First-principles data

barium bismuth oxide (Ba$_{5}$Bi$_{2}$O$_{2}$) (space group #123) | r2SCAN+rVV10 | total magnetic moment per atom 0.0 μB per atom
nickel gallium arsenide (Ni$_{2}$GaAs) (space group #14), neutral Ga vacancy defect (v$_{\mathrm{Ga}}$) | r2SCAN meta-GGA | vacancy-induced change in total magnetic moment 0.00 μB
hafnium tin oxide (HfSnO$_{4}$) (space group #65) | r2SCAN meta-GGA | computed band gap volume deformation potential -7.89 eV | band gap pressure coefficient 37.0 meV per GPa | computed volume deformation potential of the minimum direct band gap -7.89 eV
Fe-Co compound Fe$_{3}$Co (space group #123) | r2SCAN meta-GGA | ρ 8.17 g/cm3 | E$_{compound}$ − E$_{competing}$ phases -1 meV atom⁻¹ | cohesive energy 4.81 eV/atom | electronic DOS g(E$_{F}$) 0.32 per eV per atom
thallium lanthanum telluride (TlLaTe$_{4}$) (space group #125), (001) slab | r2SCAN+rVV10 | semi-local DFT electron affinity (EA) 3.38 eV | semilocal ionisation potential IP = E$_{vac}$ − E$_{V}$ 3.95 eV
GaCu$_{16}$B$_{15}$Se$_{32}$ (space group #82) | r2SCANh | total magnetic moment per atom 0.0 μB per atom
Ba$_{2}$SiS$_{4}$ (barium thiosilicate) (space group #11) | r2SCAN+rVV10 | total magnetic moment per atom 0.0 μB per atom
Ti$_{3}$CN$_{2}$ (space group #71) | r2SCAN meta-GGA | total magnetic moment per atom 0.0 μB per atom
Ru-Rh compound Ru$_{2}$Rh (space group #63) | r2SCAN, at 300 K with vibrations | phonon-corrected volume V at 300 K from the r2SCAN meta-GGA 13.65 Å³/atom
strontium lanthanum iron oxide (SrLaFeO$_{4}$) (space group #107) | r2SCAN+U | mean atomic volume 14 Å³/atom
SnAu$_{2}$HgSe$_{3}$S (20$\bar{1}$) surface (space group #8) | r2SCAN+rVV10 | surface energy γ 0.4 J/m^2
Tl5Nb2S4Br9 (space group Immm), (100) surface | r2SCAN+rVV10 | surface energy γ 0.2 J/m^2
tungsten manganese phosphide (WMn$_{2}$P$_{12}$) (space group #15) | HSE06 hybrid DFT | computed E$_{g}$^dir 0.98 eV | computed SOC-corrected band gap 0.51 eV
BaZnOTe (space group P63mc) | HSE06 hybrid DFT | computed E$_{g}$^dir 2.97 eV
Ba2Ni2Ir (space group R-3m) | r2SCAN+rVV10 | ρ 6.87 g/cm3 | E$_{compound}$ − E$_{competing}$ phases 1 meV atom⁻¹ | cohesive energy 4.49 eV/atom | electronic DOS g(E$_{F}$) 0.42 per eV per atom
yttrium cobalt germanide (YCo$_{2}$Ge$_{2}$) (space group #139), (104) slab, spin-restricted | r2SCAN meta-GGA | surface energy γ 1.6 J/m^2